formula & system & theory & remark & transition level above valence band (0/-1) [eV] & transition level below conduction band (0/-1) [eV] \\
\hline
zircon-type ZrSiO$_4$ & Si-site Ti (Ti$_\text{Si}$) & r2SCAN with HSE06 band edges & less sure for a partly filled d or f shell; the host's gap may be too narrow; this method missed its lab check & 5.57 & 0.88 \\